Q: What does r²SCAN-D4//ωB97X-D3(BJ) give for the gas-phase dissociative ionization e⁻ + In(vinyl)2 → In(vinyl) + C2H3⁺ + 2 e⁻ (remark: not checked against measurements)?
A: The thermochemical threshold energy at 0 K is 10.11 eV.

Q: What does ωB97X-D3(BJ) give for the gas-phase reaction HfI4 + Si(OOH)(OSiH3)3 → Hf(OOSi(OSiH3)3)I3 + HI (second reactant: a molecular model of a hydroperoxide; surface modeled: silica) (remark: another of the model's groups binds in the highest saddle, which may lie too low)?
A: The activation entropy at 298 K and 1 bar (from separated reactants, singlet path) is -206.0 J/(mol K) and the zero-point contribution to the activation enthalpy (from separated reactants, singlet path) is -12.7 kJ/mol.

Q: What does optB88-vdW//rev-vdW-DF2 give for CHCHCHCCCHO* + O* -> CHCHCHCCCO* + OH* on Ru (10-11) (remark: the same calculation in rev-vdW-DF2 missed its lab check)?
A: The activation barrier from the separately adsorbed reactants is 2.02 eV.

Q: What does ωB97M-V//ωB97X-D3(BJ) give for gaseous Co(N2) (name: (dinitrogen)cobalt) (remark: not checked against measurements; a ground state's spin is unsure; spin-contaminated)?
A: The adiabatic electron affinity is 0.56 eV.

Task: estimate the PBE0-D3(BJ)//ωB97X-D3(BJ) result for the gas-phase reaction Al(CH3CH(CH3)O)(CH3)2 + SiH(OSiH3)3 → AlH(CH3CH(CH3)O)(CH3) + Si(CH3)(OSiH3)3 (second reactant: a molecular model of a hydride; surface modeled: silica) (remark: not checked against measurements).
Answer: reaction enthalpy at 298 K -14.6 kJ/mol

Task: estimate the r2SCAN result for antipolar orthorhombic (Pbca) Hf0.5Zr0.5O2 with Y on 6.25% of the cation sites and F on 3.12% of the anion sites (stress-free, one quasi-random Hf15Zr15Y2O62F2 cell) (remark: not checked against measurements).
Answer: shortest edge of the pseudocubic cell 5.044 Å, middle edge of the pseudocubic cell 5.105 Å and longest edge of the pseudocubic cell 5.266 Å

Task: estimate the PBEsol result for the band of the umbrella of CH3 bonded to O (mixed with the antisymmetric deformation of CH3 bonded to O; 3 modes per cell) at the reacting site after the step O-H* + Si(nPr)(OMe)3 → O-Si(nPr)(OMe)2* + MeOH on OH-terminated α-cristobalite SiO2(101) with 4.9 single Si-OH groups per nm² (cell area 1.6 nm²) (remark: not checked against measurements; the product may have lower forms; rough, from few k-points).
Answer: infrared intensity (per cell, summed over both in-plane directions) 4.8 km/mol

Q: What does ωB97M-V//ωB97X-D3(BJ) give for the reaction RhCl(PF3)(g) + e⁻ → Rh(PF3)⁻(g) + Cl(g) (remark: not checked against measurements; unsure, as CCSD(T) disagrees; a ground state's spin is unsure)?
A: The thermochemical threshold energy at 0 K is 1.98 eV.

Task: estimate the HSE06 on r²SCAN geometries result for an O atom (neighbours Ga at 1.85 Å (which has 3 O), Ga at 1.87 Å (5 O), Ga at 1.95 Å (5 O); 3.43 Å from the defect) at an O vacancy holding one H (charge 0; as H on metal; the missing O was bonded to 3 Ga; nearest metals Ga at 1.8 Å, Ga at 2.2 Å, Ga at 2.2 Å, Ga at 3.0 Å and Ga at 3.2 Å) in amorphous form of Ga2O3 (remark: a learned potential made the glass; this form is never the stable one in HSE06).
Answer: net s spin on the atom (in its PAW sphere) 0.005 electrons and net p spin on the atom (in its PAW sphere) 0.034 electrons

Q: What does HISS give for a Si dangling bond (backed by three N) with added H near the interface of SiO2 on Si3N4 (model 2) (5.4 Å into the amorphous Si3N4 from interface 1) (remark: one site in one model; a lower structure may be missing; not checked against measurements)?
A: The binding energy (positive if bound) relative to a free H atom (charge 0 before and after) is 3.76 eV and the binding energy (positive if bound) relative to a free H atom (Fermi level at the VBM of amorphous Si3N4) is 1.50 eV.

Task: estimate the TASK result for oxygen vacancy (V_O) close to the interface between amorphous Al2O3 and amorphous SiO2 (at a depth of 2.1 Å in amorphous Al2O3 from interface 1) (remark: one site in one model; a metastable level in HSE06; an unsure charge correction; a lower structure may be missing; the same calculation in HSE06 missed its lab check).
Answer: transition level above valence band of amorphous Al2O3 (+2/+1) 3.66 eV

Task: estimate the r2SCAN result for a magnesium atom occupying a hafnium lattice site in monoclinic HfO2 (space group P21/c) (total magnetization (μB): 1 for q = -1, 0 for q = -2) (remark: one charge is never the lowest (negative U); this method missed its lab check).
Answer: transition level above valence band (-1/-2) 0.38 eV and transition level below conduction band (-1/-2) 4.20 eV

Q: What does r2SCAN give for an In atom (neighbours O at 2.13, 2.15, 2.21, 2.23, 2.27 and 2.37 Å; nearest metal Zn at 3.08 Å; 4.11 Å from the defect) at an O vacancy (charge +1; the missing O was bonded to 1 In, 1 Ga and 1 Zn; nearest metals Ga at 1.7 Å, In at 1.9 Å, Zn at 2.0 Å, Ga at 3.2 Å and Zn at 3.5 Å) in amorphous 2:1:1 indium-gallium-zinc oxide (remark: a learned potential made the glass; this form is never the stable one in HSE06)?
A: The net s spin on the atom (in its PAW sphere) is 0.002 electrons, the net p spin on the atom (in its PAW sphere) is 0.001 electrons and the net d spin on the atom (in its PAW sphere) is 0.000 electrons.

Q: What does LAK on r²SCAN geometries give for a Zn atom (bonded to 4 O; 2.79 Å from the defect) at interstitial H (charge +1; as a hydroxyl; nearest metals Zn at 2.5 Å, In at 2.7 Å, Zn at 2.8 Å, Ga at 3.0 Å and Zn at 3.0 Å) in amorphous 1:3:2 indium-gallium-zinc oxide (remark: such values missed their lab check; a learned potential made the glass)?
A: The quadrupole coupling C_Q of ⁶⁷Zn is -22.3 MHz.

Q: What does ωB97M-V//PBE0-D3(BJ) give for gaseous Cr(guan)3 (guan: N,N'-diisopropyl-2-dimethylamidoguanidinato)?
A: The ground-state spin multiplicity is 4.

Q: What does r²SCAN on r²SCAN+rVV10 geometries give for a C atom (bonded to 3 H and N; one of 2 alike) of gaseous 1,3-dimethylimidazol-2-ylidene (IMe) (one molecule in free space)?
A: The Bader charge of C (ground state) is 0.37 e and the Bader charge of C (with the core hole, counting its charge) is -0.76 e.

Q: What does r²SCAN+rVV10 give for an unsupported (101) nanosheet comprising 6 cationic layers of t-HfO2 (P42/nmc) (both faces clean, 1 O vacancy and 2 substitutional Nd (Hf site, mid-film) per 45 Å² cell, (hkl) in the 3.6 × 3.6 × 5.2 Å setting) (remark: not checked against measurements; includes the doped film's leaving its phase; the k-mesh can miss a band edge; 4f levels left out)?
A: The ionisation energy (face with the higher vacuum level) is 6.89 eV, the ionisation energy (face with the lower vacuum level) is 6.43 eV, the electron affinity (face with the higher vacuum level) is 2.59 eV, the electron affinity (face with the lower vacuum level) is 2.13 eV and the calculated band gap (counting any surface states) is 4.30 eV.

Q: What does r²SCAN+rVV10 give for the band of the Si-Ge stretch of GeH3 bonded to Si (mixed with the motion of the slab's own bonds; one mode per cell) at the reacting site after the step GeH4(g) → GeH3* + H* (at the two atoms of one dimer (bare Si and bare Si)) on clean Si0.5Ge0.5(001)-2×1 (2.5 nm² cell) (remark: not checked against measurements; this method's intensities are noisy on Si and Ge, and weak ones by twofold or more; the product may have lower forms)?
A: The infrared intensity (per cell, field normal to the surface) is 0.1 km/mol.

Q: What does LDA on r²SCAN+rVV10 geometries give for Y substituting for Zr paired with an O vacancy at the 180° domain wall on (100) in polar orthorhombic (Pca2₁) ZrO2 (with the tetragonal pattern reversed and the polar layers in register, charge +1, defect at (0, 0, 0) and (0.25, -0.25, -0.25) of the non-polar parent's cell, 3-fold O site, one defect per 51 Å² of wall, wall moving with oxygen crossing the cation plane) (remark: not checked against measurements; the wall slides freely from some places; a well on the path isn't counted; uncorrected for its images' field, which can attract the wall)?
A: The highest overall climb for the wall to pass the defect (easier direction) is 0.977 eV and the highest overall climb for the wall to pass the defect (harder direction) is 1.124 eV.

Q: What does B2GP-PLYP-D3(BJ)//ωB97X-D3(BJ) give for the gas-phase dissociative electron attachment e⁻ + NbFCl → NbCl⁻ + F (remark: not checked against measurements; a ground state's spin is unsure)?
A: The thermochemical threshold energy at 0 K is 5.56 eV.

Q: What does rev-vdW-DF2 give for subsurface N interstitial in Al(111) (2.0 N/nm², most stable site at a depth of 2.15–4.3 Å)?
A: The largest displacement of a host atom is 0.18 Å and the strain energy of the host lattice is 0.30 eV.

Task: estimate the PBE0-D3(BJ)/SMD//B3LYP-D4 result for HO2⁻ oxidation of the silicon–hydrogen bond of SiHF2-H in aqueous medium (3 extra explicit H2O, [etchant] = 1 M, multistep oxidation pathway) (remark: this method missed its lab check; the change with temperature is unreliable).
Answer: log10 of the Eyring rate per bond in s⁻¹ (80 °C, 1 mol/L of etchant) 1.1

Task: estimate the ωB97M(2)//PBE0-D3(BJ) result for the gas-phase reaction Te(OiPr)2 → TeH(OiPr) + Me2CO (remark: not checked against measurements).
Answer: reaction enthalpy at 298 K 41.3 kJ/mol

Q: What does r²SCAN+rVV10 give for the reaction MoCl5 → MoCl4* + Cl* at a full inhibitor layer of 1-octanethiol (bound by OctSH → C8H17S* + ½ H2; 5.9 per nm²) on clean (110) surface of molybdenum (1.54 nm² supercell) (remark: not checked against measurements; the top may be a constrained point on the way into the layer)?
A: The transition-state energy (relative to the separated reactants) is 1.69 eV.